{"compound": "Ge2ZrTiO6", "space_group": "I4mm", "system": "at 5 GPa", "method": "GGA-PBEsol", "calculated smallest direct gap [eV]": 2.307}
{"compound": "SiO2", "space_group": "Fd-3m", "method": "mBJ", "calculated band gap [eV]": 8.9, "measured": "SiO2 (phase not stated): band gap = 9.0 eV (300 K)"}
{"compound": "ZrSnO4", "space_group": "P-3m1", "system": "+1.5% biaxial strain in the (0001) plane", "method": "PET-OMat-S+D3(BJ) (machine-learned potential)", "energy relative to the unstrained cell [meV/atom]": 7.279, "mean in-plane stress, positive in tension [GPa]": 5.548}
{"compound": "Nb4AsP3", "space_group": "C2", "system": "-0.8% biaxial strain in the (001) plane", "method": "GGA-PBEsol", "longest distance from As to its first shell of neighbours [Å]": 2.563, "strain normal to the (001) plane [%]": 0.332}